Calculated properties

compound  symmetry  system  functional  remark  energy of substitution [eV]
YSc4Ir5  P4/mmm  Mg substituting for Sc (8-fold site), 1 in 16  HSE06 hybrid DFT  doubtful: it includes the strain energy of another functional's geometry  1.4
Al2Si2Sr3  #12  Ge incorporated on the Al sublattice, sublattice concentration 1/10  DFT (PBEsol)  -  -0.5
AsBiTe4Tl2  #10  Ge incorporated on the As sublattice, sublattice concentration 1/4  r²SCAN+SOC  doubtful: it includes the strain energy of another functional's geometry  -0.1
BaF4H2O2Te  #31  Bi incorporated on the Te sublattice, sublattice concentration 1/4  MACE-MPA-0 (machine-learned potential)  -  -0.5